## D03 triiron silicide, silicon-site germanium (GeSi), 1 in 8
DFT-LDA results
cell parameter a: 5.482 angstrom
doped-site bond distance d_avg, averaged over the 8 nearest neighbours: 2.403 angstrom
relative change in mean atomic volume: 0.673 %

## monoclinic Ta₃Nb₃AsP₅ (Cm)
GGA-PBEsol results
cell parameter a: 11.82 angstrom
unit-cell parameter b: 3.339 angstrom
c-axis lattice parameter: 9.989 angstrom
ρ: 9.227 g/cc
average nearest-neighbour interatomic distance: 2.517 angstrom
∠(a, c) of the conventional cell: 106.4 degrees

## Ti3NbSi8 (Cm), Mo substituting for Ti (site 1 of 2), 1 in 6
GGA-PBE results
cell parameter a: 7.087 angstrom
unit-cell parameter b: 7.182 angstrom
c-axis lattice parameter: 7.073 angstrom
doped-site bond distance d_avg, averaged over the 10 nearest neighbours: 2.669 angstrom
relative change in mean atomic volume: -0.010 %

## rhombohedral NiSnSb₂ (R3m)
GGA-PBEsol results
cell parameter a: 4.215 angstrom
c-axis lattice parameter: 21.52 angstrom
ρ: 6.333 g/cc
average nearest-neighbour interatomic distance: 2.541 angstrom
separation of the closest pair of atoms: 2.430 angstrom